Simulation summary

La4SbP2Se (P2/m), As substituting for P (site 1 of 2), 1 in 8 / r²SCAN+D4 / D(E) averaged from about 0.4 eV below to about 0.4 eV above E_F: 0.302 states/eV per atom
Co3NbTi2 (C2/c), vanadium substitutional on Nb, 1 in every 4 substituted / HISS / D(E) averaged from about 0.4 eV below to about 0.4 eV above E_F: 0.251 states/eV per atom
L12-ordered Pt3Cr, Au_Cr, x_Au = 12.5% / HSE06 hybrid DFT / D(E) averaged from about 0.4 eV below to about 0.4 eV above E_F: 0.762 states/eV per atom / spin polarization near E_F: 27.81 % / net magnetic moment of the simulation cell (spin only): 22.78 Bohr magnetons / max. atomic spin moment m_s: 3.389 Bohr magnetons
Nb3Ta2HfN6 (P-6m2), N_i^0, 48-atom supercell / GAM / D(E) averaged from about 0.4 eV below to about 0.4 eV above E_F: 0.227 states/eV per atom
YNiGe (Pnma), neutral Ge vacancy, 24-atom cell / DFT (PBEsol) / D(E) averaged from about 0.4 eV below to about 0.4 eV above E_F: 0.593 states/eV per atom
Ga2PtRhTi2 (P-6m2), Nb_Ti, x_Nb = 16.7% / LAK / D(E) averaged from about 0.4 eV below to about 0.4 eV above E_F: 0.537 states/eV per atom
η2-CuAl, V_Cu^0 (site 2 of 3), 30-atom supercell / DFT (PBEsol) / D(E) averaged from about 0.4 eV below to about 0.4 eV above E_F: 0.211 states/eV per atom
A15 AuTa3, Co_Au, 1 in every 8 substituted / r2SCAN meta-GGA / D(E) averaged from about 0.4 eV below to about 0.4 eV above E_F: 1.048 states/eV per atom